Calculated properties

Within r²SCAN, Mg1 S3 Y2 (P-3m1) is found to have a formation energy of -2.1 eV/atom. HgGaSe2 (R-3m) was studied in r²SCAN, where its volume equals 22 Å³/atom. As1 Cs1 N2 (Fd-3m) was studied in GGA-PBEsol, where its bulk modulus equals 113 GPa. RbHSe (P21/m) was studied in PET-OMAD-S (machine-learned potential) (remark: without LO-TO splitting), where its highest zone-center phonon equals 2277 cm-1. As1 Nb1 Zr1 (I4/mmm) (ε_biax = -0.8% in the (001) plane) was studied in HISS, where its density of states within about 0.2 eV of the Fermi level equals 0.475 states/eV per atom and its mean in-plane stress, positive in tension equals -2.894 GPa. Within HSE06, Co2 Ni1 Ta2 V1 (C2/m) is found to have a theoretical band gap of 0.0 eV. Within r²SCAN, La1 Pd2 Y1 (Fm-3m) is found to have a formation energy of -0.8 eV/atom. Within GGA-PBEsol, N2 Se1 Zr2 (P63/mmc) (under 4 GPa) is found to have a lowest optical phonon at the zone centre (negative if imaginary) of 79.39 cm⁻¹.